First-principles data

TaNbS3Se [P3m1], +0.8% biaxial strain in the (0001) plane | PBE+D3(BJ) | DOS within ~0.2 eV of E_F: 0.845 states/eV per atom | total energy per atom referenced to zero strain: 1.624 meV per atom | average in-plane stress (σ_xx + σ_yy)/2 (tensile > 0): 1.825 GPa
FeCoMnNi [Pmmm] | vdW-DF-cx (remark: not the ground state) | DOS within ~0.2 eV of E_F: 1.442 states/eV per atom | mean magnitude of the group velocity on the Fermi surface: 2.473 10⁵ m/s | spin polarization near E_F: 37.74 % | largest local spin magnetic moment μ_spin: 1.619 μB
ZrNbN2 [P4/mmm] | r²SCAN | DOS within ~0.2 eV of E_F: 0.448 states/eV per atom | mean magnitude of the group velocity on the Fermi surface: 8.123 10⁵ m/s
Ge2PbC3 [P3m1], -2.25% uniaxial strain along [0001], other dimensions held | GGA-PBEsol | DOS within ~0.2 eV of E_F: 0.137 states/eV per atom | total energy per atom referenced to zero strain: 6.847 meV per atom | uniaxial stress (tension positive): -6.696 GPa
CoCuAl2 [P4/mmm], +1.5% uniaxial strain along [100] | GGA-PBE | DOS within ~0.2 eV of E_F: 0.356 states/eV per atom | mean magnitude of the group velocity on the Fermi surface: 6.099 10⁵ m/s | spin polarization near E_F: 0.31 % | largest local spin magnetic moment μ_spin: 0.549 μB | total energy per atom referenced to zero strain: 1.093 meV per atom | uniaxial stress (tension positive): 1.798 GPa
Y3GaC [Pm-3m] | revPBE (remark: doubtful) | DOS within ~0.2 eV of E_F: 0.201 states/eV per atom
LaIrP [I41md], -2.25% biaxial strain in the (110) plane | optB88-vdW | DOS within ~0.2 eV of E_F: 0.667 states/eV per atom
orthorhombic platinum silicide [Pnma], -1.5% biaxial strain in the (010) plane | GGA-PBEsol | DOS within ~0.2 eV of E_F: 0.222 states/eV per atom | total energy per atom referenced to zero strain: 4.882 meV per atom | average in-plane stress (σ_xx + σ_yy)/2 (tensile > 0): -3.701 GPa